First-principles data

Calculations on an ordered alloy with vanadium at a site fraction x = 1/16 on the ruthenium sublattice of ruthenium metal [P63/mmc, hexagonal] (charge-neutral Ru15V cell with P-6m2 symmetry, under [0001] uniaxial tensile stress, remaining stresses zero) with r²SCAN yield a tensile stress (true) at 1% extension of 5.60 GPa, a tensile stress (true) at 2.5% extension of 13.4 GPa, a tensile stress (true) at 5% extension of 25.0 GPa, a tensile stress (true) at 7.5% extension of 34.5 GPa, a tensile stress (true) at 8.8% extension of 38.4 GPa and a tensile stress (true) at 10% extension of 41.3 GPa.